cubic Ni$_3$Rh [Pm-3m, no. 221] was studied in PBEsol, where its ΔE$_f$ equals 0.04 eV per atom.
monoclinic ZnCd$_2$PbSe$_4$ [Cm, no. 8] was studied in HSE06, where its ΔE$_f$ equals -0.66 eV per atom.
δ-Pd2Al3 [P-3m1] was studied in LDA (remark: doubtful: it includes the strain energy of another functional's geometry), where its ΔE$_f$ equals -0.82 eV per atom.
NbRu3 [I4/mmm] was studied in r2SCAN, where its ΔE$_f$ equals -0.09 eV per atom.
Within LDA, monoclinic AgLa$_2$P$_2$O [C2/m, no. 12] (remark: doubtful: it includes the strain energy of another functional's geometry) is found to have a ΔE$_f$ of -1.75 eV per atom.
Within r²SCAN+D3(BJ), a 2D sheet of rhombohedral HfSHBr [R3m, no. 160] (1L) is found to have a ΔE$_f$ of -1.41 eV per atom.
cubic VZr$_3$N$_4$ [Pm-3m, no. 221] was studied in r2SCAN (remark: not the ground state), where its ΔE$_f$ equals -1.80 eV per atom.
Within vdW-DF-C09, monoclinic potassium hexabromoosmate (K$_2$OsBr$_6$) [C2/m, no. 12] (remark: doubtful: it includes the strain energy of another functional's geometry) is found to have a ΔE$_f$ of -1.28 eV per atom.